Within DFT (r2SCAN), the lithium actinium niobium oxide LiAc$_2$NbO$_6$ [P2$_1$/c, No. 14] is found to have an electron mass (along b) of 1.5 m_e, an electron mass (at 20° from the normal to the bc plane) of 2.4 m_e and an electron mass (along [10−1]) of 2.9 m_e. CsHo2Ag3Te5 [Cmcm] was studied in r²SCAN+rVV10, where its electron mass (along a) equals 0.23 m_e, its electron mass (along c) equals 1.6 m_e and its electron mass (along b) equals 2.3 m_e. Within DFT (r2SCAN), Sr$_3$SeO$_6$ [P2$_1$/c, No. 14] is found to have an electron mass (along b) of 0.77 m_e, an electron mass (normal to the ab plane) of 0.80 m_e and an electron mass (along a) of 0.90 m_e. the lithium lead zirconium fluoride Li$_2$PbZrF$_8$ [I$\bar{4}$, No. 82] was studied in DFT (r2SCAN), where its electron mass (in the ab plane) equals 20 m_e and its electron mass (along c) equals 43 m_e. Within r²SCAN+rVV10, alpha-SnS [Pnma] is found to have an electron mass (along b) of 0.18 m_e, an electron mass (along c) of 0.23 m_e and an electron mass (along a) of 0.55 m_e. As measured, it has an electron mass of 0.45 m_e (density-of-states, approximate) and an electron mass of 0.45 m_e (orthorhombic, density-of-states). Within r²SCAN+rVV10, Sr5PbS6 [C2/m] is found to have an electron mass (along [101]) of 0.44 m_e, an electron mass (along b) of 0.44 m_e and an electron mass (along [10−1]) of 0.47 m_e. Na$_2$BiSbS$_4$ [P2/m, No. 10] was studied in DFT (r2SCAN), where its electron mass (along b) equals 0.20 m_e, its electron mass (along a) equals 0.20 m_e and its electron mass (normal to the ab plane) equals 2.8 m_e. CsICl$_2$ [R$\bar{3}$m, No. 166] was studied in r²SCAN+rVV10, where its electron mass (in the ab plane) equals 4.5 m_e and its electron mass (along c) equals 0.50 m_e. K$_2$SiP$_2$ [Ibam, No. 72] was studied in r²SCAN+rVV10, where its electron mass (along c) equals 0.49 m_e, its electron mass (along a) equals 0.78 m_e and its electron mass (along b) equals 1.6 m_e. Within DFT (r2SCAN), CeOS [P4/nmm, No. 129] is found to have an electron mass (in the ab plane) of 5.6 m_e and an electron mass (along c) of 22 m_e. the rubidium potassium chromium oxide RbKCrO$_4$ [P2$_1$/m, No. 11] was studied in DFT (r2SCAN), where its electron mass (along b) equals 6.9 m_e, its electron mass (along a) equals 8.9 m_e and its electron mass (normal to the ab plane) equals 22 m_e. Within r²SCAN+U, the barium uranium vanadium oxide Ba$_3$U$_2$VO$_9$ [P$\bar{3}$m1, No. 164] is found to have an electron mass (in the ab plane) of 3.0 m_e and an electron mass (along c) of 26 m_e. Within DFT (r2SCAN), the rubidium actinium tantalum oxide RbAcTa$_2$O$_7$ [P4/mmm, No. 123] is found to have an electron mass (in the ab plane) of 0.38 m_e. Within r²SCAN+rVV10, C8N2F4 [P212121] is found to have an electron mass (along a) of 1.6 m_e, an electron mass (along b) of 21 m_e and an electron mass (along c) of 36 m_e. Within r²SCAN+rVV10, Lu(SH)S [Cmc2$_1$, No. 36] is found to have an electron mass (along c) of 0.51 m_e, an electron mass (along a) of 0.94 m_e and an electron mass (along b) of 1.0 m_e. Within DFT (r2SCAN), NaNpO3 [Cc] is found to have an electron mass (at 2° from the normal to the bc plane) of 2.4 m_e, an electron mass (at 2° from c) of 5.3 m_e and an electron mass (along b) of 5.7 m_e.